Formula & Case & Functional & Remark & Result \\
\hline
the aqueous cleavage of the Si-N bond of Si(NHSiH3)3-NH2 (a cluster model of silicon nitride) by water (helped by HF) & 3 further explicit waters, etchant at 1 mol/L, associative path & ωB97M-V/SMD//B3LYP-D4 & this method missed its lab check; in ωB97M-V/SMD it lies below a neighboring minimum, so is no barrier from that side & Gibbs free energy change ΔG on going from the separated reactants to the second TS (Si–N scission) at 25 °C 8.9 kJ/mol \\
aqueous Si–N bond cleavage by H2O, assisted by H$_3$PO$_4$, in the hydrogen-rich nitride or polysilazane cluster model SiH$_3$-NHSiH$_3$ & explicit solvation by 3 further H2O, 1 mol dm⁻³ etchant, by an associative mechanism & ωB97M-V/SMD//B3LYP-D4 & this method missed its lab check; in ωB97M-V/SMD it lies below a neighboring minimum, so is no barrier from that side & relative Gibbs energy of TS2 (Si-N cleavage and H transfer, 25 °C, separated reactants = 0) 20.4 kJ/mol \\
the aqueous cleavage of the Si-Cl bond of Si(SiH3)3-Cl (a cluster model of silicon after a halogen's etch) by NH3 & 3 further explicit waters, etchant at 1 mol/L, associative path & PBE0-D3(BJ)/SMD//B3LYP-D4 & this method missed its lab check; no saddle was found, so a constrained structure stands in for it & Gibbs free energy change ΔG on going from the separated reactants to the second TS (Si–Cl scission) at 25 °C 49.0 kJ/mol \\
Si(OH)$_3$-OSiH$_3$ + NH$_2$OH(aq) (Si–O cleavage, attack via the etchant's O, SiO$_2$ cluster model) & explicit solvation by 3 further H2O, 1 mol dm⁻³ etchant, by an associative mechanism & PBE0-D3(BJ)/SMD//B3LYP-D4 & this method missed its lab check; in ωB97M-V/SMD it lies below a neighboring minimum, so is no barrier from that side & Gibbs energy ΔG of transition state 2 (transfer of hydrogen) relative to the infinitely separated reactants at 25 °C 82.9 kJ/mol; G(TS3, Si-O breaking) − ΣG(isolated reactants) at 25 °C 85.8 kJ/mol \\
hydrolytic cleavage of the Ge–Cl bond in Ge(OH)$_3$-Cl in liquid water & +3 explicit H2O, pure H2O, associative & ωB97M-V/C-PCM//B3LYP-D4 & this method missed its lab check; in ωB97M-V/SMD it lies below a neighboring minimum, so is no barrier from that side & Gibbs energy ΔG of transition state 2 (transfer of hydrogen) relative to the infinitely separated reactants at 25 °C 11.6 kJ/mol \\
B-O bond breaking by aqueous HCl etchant in a B(OH)$_2$-OSi(OH)$_3$ cluster model of BSG (borosilicate glass) & 3 additional explicit water molecules, 1 M preassociated etchant, associative pathway & ωB97M-V/SMD//B3LYP-D4 & this method missed its lab check; in ωB97M-V/SMD it lies below a neighboring minimum, so is no barrier from that side & Gibbs energy ΔG of transition state 2 (transfer of hydrogen) relative to the infinitely separated reactants at 25 °C 76.6 kJ/mol \\
H$_2$O$_2$-induced oxidation in water of the Ge–Si linkage in a GeH(SiH$_3$)F–SiH$_3$ cluster representing SiGe & microsolvated by 3 additional H2O, c(etchant) = 1 mol/L, oxidation in multiple steps & LC-ωPBE-D3(BJ)/SMD//B3LYP-D4 & this method missed its lab check; no saddle was found, so a constrained structure stands in for it & Gibbs free energy change ΔG on going from the separated reactants to the second TS (Ge–Si scission) at 25 °C 112.6 kJ/mol \\
aqueous cleavage of the Si-F bond of Si(OH)3-F by water (helped by F⁻) & explicit solvation by 3 further H2O, 1 mol dm⁻³ etchant, by an associative mechanism & ωB97M-V/C-PCM//B3LYP-D4 & this method missed its lab check; the vibrations don't confirm a saddle & Gibbs energy ΔG of transition state 2 (transfer of hydrogen) relative to the infinitely separated reactants at 25 °C 32.3 kJ/mol \\
H$_3$PO$_4$-assisted Si(NHSiH$_3$)(NH$_2$)$_2$-NH$_2$ + H2O reaction (aqueous Si–N cleavage, silicon nitride cluster model) & explicit solvation by 3 further H2O, 1 mol dm⁻³ etchant, by an associative mechanism & r2SCAN-D4/SMD//B3LYP-D4 & this method missed its lab check; in ωB97M-V/SMD it lies below a neighboring minimum, so is no barrier from that side & free energy at 25 °C of the second activated complex (2 hydrogen transfers) relative to the sum of the individual reactant free energies -37.3 kJ/mol \\
reaction of HCl(aq) with the low-k SiOCH model cluster Si(CH$_3$)(OH)$_2$-OSiH$_3$ that cleaves the Si–O bond & 3 additional explicit water molecules, 1 M preassociated etchant, associative pathway & DLPNO-CCSD(T)/CBS//B3LYP-D4 plus ωB97M-V/SMD solvation & this method missed its lab check; in ωB97M-V/SMD it lies below a neighboring minimum, so is no barrier from that side & Gibbs free energy change ΔG on going from the separated reactants to the second TS (Si–O scission) at 25 °C 83.2 kJ/mol \\
the aqueous cleavage of the Si-Cl bond of SiH3-Cl by HF & 3 further explicit waters, etchant at 1 mol/L, associative path & LC-ωPBE-D3(BJ)/SMD//B3LYP-D4 & this method missed its lab check; no saddle was found, so a constrained structure stands in for it & Gibbs free energy change ΔG on going from the separated reactants to the second TS (Si–Cl scission) at 25 °C 43.2 kJ/mol \\
aqueous cleavage of the Si-O bond of Si(OSi(OH)3)2F-OSi(OH)3 (a cluster model of SiO2) by acid hydrolysis with H3O⁺ & explicit solvation by 3 further H2O, 1 mol dm⁻³ etchant, by an associative mechanism & ωB97M-V/SMD//B3LYP-D4 & this method missed its lab check; in ωB97M-V/SMD it lies below a neighboring minimum, so is no barrier from that side; probably too high, as the hydronium must stay beside the bond & Gibbs energy ΔG of transition state 2 (transfer of hydrogen) relative to the infinitely separated reactants at 25 °C 89.0 kJ/mol; Gibbs energy of the third activated complex (breaking of the Si-O bond and transfer of H) minus that of the separated reactants at 25 °C 89.1 kJ/mol \\
H$_3$O⁺-mediated Si–N hydrolysis in the SiN_x cluster model Si(OH)$_3$-NH$_2$ in aqueous acid & explicit solvation by 3 further H2O, 1 mol dm⁻³ etchant, by an associative mechanism & ωB97M-V/C-PCM//B3LYP-D4 & this method missed its lab check; in ωB97M-V/SMD it lies below a neighboring minimum, so is no barrier from that side & Gibbs energy ΔG of transition state 2 (transfer of hydrogen) relative to the infinitely separated reactants at 25 °C -5.6 kJ/mol \\
Si–Si bond cleavage in SiH$_2$(OH)-Si(GeH$_3$)$_3$ (SiGe cluster model) by H2O in aqueous solution & pure water, 3 explicit water molecules added, direct reaction, no adduct formed & PBE0-D3(BJ)/SMD//B3LYP-D4 & this method missed its lab check; in ωB97M-V/SMD it lies below a neighboring minimum, so is no barrier from that side & Gibbs energy ΔG of transition state 2 (transfer of hydrogen) relative to the infinitely separated reactants at 25 °C 53.6 kJ/mol \\
bond-cleaving attack of HF, accompanied by HCl, on the Si–N bond of the Si3N4 cluster model SiF$_3$-NHSiH$_3$ in water & 3 additional explicit water molecules, 1 M preassociated etchant, associative pathway & DLPNO-CCSD(T)/CBS//B3LYP-D4 plus ωB97M-V/SMD solvation & this method missed its lab check; in ωB97M-V/SMD it lies below a neighboring minimum, so is no barrier from that side & Gibbs energy ΔG of transition state 2 (transfer of hydrogen) relative to the infinitely separated reactants at 25 °C 15.7 kJ/mol \\
Ge-Ge bond-breaking attack of OH⁻(aq) on the GeH$_2$F-GeH$_3$ cluster model of germanium & explicit solvation by 3 further H2O, 1 mol dm⁻³ etchant, by an associative mechanism & PBE0-D3(BJ)/SMD//B3LYP-D4 & this method missed its lab check; no saddle was found, so a constrained structure stands in for it & Gibbs free energy of TS2 (Ge–Ge bond cleavage) relative to the separated reactants at 25 °C 71.8 kJ/mol \\